DFT results

| formula | space group | system | theory | remark | result |
|---|---|---|---|---|---|
| rutile VO2 | P42/mnm | Ge substituting for V, 1 in 8 | DFT (PBEsol) | - | lattice constant a 4.523 Å; lattice constant c 2.828 Å; mean distance from the doped site to its 6 nearest neighbours 1.901 Å; change in volume per atom 0.167 % |
| rhombohedral InAl3As4 | R3m, rhombohedral | In_Al^{0} (site 3 of 3), 32 atoms/cell | HSE06@PBE | - | computed widest gap near the Fermi level 1.451 eV; computed gap between filled and empty levels 1.451 eV |
| monoclinic WMo2S3Se3 | Cm, monoclinic | atomically thin sheet, 1 monolayer | optB88-vdW | doubtful | electron affinity 4.2 eV |
| monoclinic Sc3Al2N5 (1 0 0) | C2/m, monoclinic | 6.9 Å slab | r2SCAN meta-GGA | - | surface energy 2.0 J/m² |